Calculated properties

According to r²SCAN, the (010) surface plane of mercury phosphide HgP<sub>4</sub> (P2<sub>1</sub>/c) (13.0 Å film) has an ionisation energy of 5.1 eV.

According to PBE+D3(BJ), the cadmium zinc selenide CdZn<sub>2</sub>Se<sub>3</sub> (P3m1) has a theoretical largest E<sub>g</sub> near the Fermi energy of 0.792 eV and a theoretical E<sub>LUMO</sub> − E<sub>HOMO</sub> of 0.792 eV.

According to PET-OMat-S (machine-learned potential), a substitutional Ge impurity at the B site (Ge<sub>B</sub>) in RbMgBO<sub>3</sub> (P6<sub>3</sub>/mmc) (1 in 6) has a substitutional energy of 3.8 eV.

According to GGA-PBEsol, the (11-20) surface plane of niobium molybdenum boride NbMoB<sub>4</sub> (P6/mmm) (4.6 Å film) has an electronic DOS in a window of about ±0.2 eV centered on the Fermi energy of 0.226 states/eV per atom.

According to DFT-LDA, a substitutional Ga impurity at the Si site (Ga<sub>Si</sub>) in Ge<sub>3</sub>Si<sub>3</sub>N<sub>8</sub> (P-6) (1 in 6) has a theoretical largest E<sub>g</sub> near the Fermi energy of 3.229 eV and a theoretical E<sub>LUMO</sub> − E<sub>HOMO</sub> of 0.000 eV.

At the GGA-PBEsol level, the (010) surface plane of Ga<sub>2</sub>AlAs<sub>2</sub>Sb (Imm2) (8.3 Å film) shows a mean nearest-neighbor separation of 2.478 Å, a separation of the film's two opposite outermost atomic planes of 6.838 Å and a minimum atomic pair distance r<sub>min</sub> of 2.424 Å.

At the rVV10 level, an atomically thin sheet of W<sub>2</sub>Mo<sub>3</sub>S<sub>3</sub>Se<sub>7</sub> (Cm) (2 layers) (remark: doubtful) shows an ionisation energy of 5.4 eV.

At the r²SCAN+rVV10 level, a sheet of ZrSnS2Se2 (Cm) (1 layer) shows an electronic DOS in a window of about ±0.2 eV centered on the Fermi energy of 0.100 states/eV per atom.

At the GGA-PBEsol level, a substitutional Mn impurity at the Fe site (Mn<sub>Fe</sub>) in potassium iron arsenide KFe<sub>2</sub>As<sub>2</sub> (I4/mmm) (1 in 10) shows an electronic DOS in a window of about ±0.4 eV centered on the Fermi energy of 0.764 states/eV per atom, a spin polarization ratio near the Fermi energy of -50.85 %, a net spin magnetic moment per cell of 7.971 μB and a largest atomic spin magnetic moment of 2.439 μB.

At the PW91 level, a substitutional Ta impurity at the W site (Ta<sub>W</sub>) in intermetallic WAl<sub>4</sub> (I4/m) (1 in 5) shows an electronic DOS in a window of about ±0.4 eV centered on the Fermi energy of 0.465 states/eV per atom.

According to GGA-PBE, the (11-20) surface plane of gallium aluminum phosphide Ga<sub>3</sub>Al<sub>2</sub>P<sub>5</sub> (R3m) (5.8 Å film) has an ionisation energy of 5.5 eV.

At the optB88-vdW level, the (110) surface plane of intermetallic Al<sub>2</sub>Ru (Fm-3m) (4.1 Å film) shows a workfunction of 4.5 eV.

At the r²SCAN level, the magnesium cadmium oxide MgCd<sub>3</sub>O<sub>4</sub> (Pm) shows a theoretical electronic band gap of 0.7 eV.

According to revPBE+D3, the (010) surface plane of GeSiO<sub>4</sub> (P2<sub>1</sub>/c) (8.7 Å film) has a theoretical electronic band gap of 2.7 eV.

According to HSE06@PBE, the (010) surface of GaAl3N4 (Cm) (7.9 Å film) has an ionisation energy of 6.6 eV.

At the HSE06@PBE level, the (100) surface plane of gallium phosphate (I-4) (10.0 Å film) shows an ionisation energy of 9.8 eV.

At the r²SCAN level, the (11-20) surface plane of gallium aluminum arsenide Ga<sub>3</sub>AlAs<sub>4</sub> (P3m1) (10.0 Å film) shows a surface energy σ of 0.7 J/m^2.

At the r²SCAN level, the (001) surface of Ta2NbSi6 (C222) (13.1 Å film) shows a workfunction of 4.2 eV.

At the GGA-PBEsol level, the (001) surface plane of intermetallic W<sub>2</sub>Re (Fmmm) (19.9 Å film) shows a mean nearest-neighbor separation of 2.672 Å, a separation of the film's two opposite outermost atomic planes of 17.55 Å and a minimum atomic pair distance r<sub>min</sub> of 2.631 Å.

According to GGA-PBE, the vanadium aluminum bismuth antimonide V<sub>3</sub>Al<sub>3</sub>BiSb<sub>2</sub> (C2) has a theoretical density of 7.170 g/cm³, a mean nearest-neighbor separation of 2.762 Å, a lattice parameter a of 5.087 Å, a lattice constant b of 8.781 Å, a cell parameter along the c axis of 7.117 Å and a conventional-cell β of 90.19 degrees.

According to GGA-PBE, a (110) film of GaBi (about 9 Å thick, with As for the outermost Bi) has an electron affinity of 4.3 eV.

At the PBE+D3(BJ) level, a substitutional P impurity at the Se site (P<sub>Se</sub>) (site 2 of 3) in TaMoSSe<sub>3</sub> (P3m1) (1 in 12) shows a substitutional energy of 1.2 eV.

At the SevenNet-0 (machine-learned potential) level, a substitutional Ge impurity at the N site (Ge<sub>N</sub>) (site 1 of 2) in beta-silicon nitride (1 in 16) shows a substitutional energy of 7.4 eV.

According to MACE-MPA-0 (machine-learned potential), intermetallic CoAg (P-6m2) has a lowest Γ-point phonon frequency excluding acoustic modes (imaginary reported as negative) of 82.48 cm⁻¹.